DFT results

DFT (r2SCAN) run on trigonal Zn2BaRb3F9 (P-3m1) finished: splitting of the top two valence bands = 0.00 eV
DFT (r2SCAN) run on orthorhombic Al2NiZr (Pnma) finished: heat of formation = -0.64 eV atom⁻¹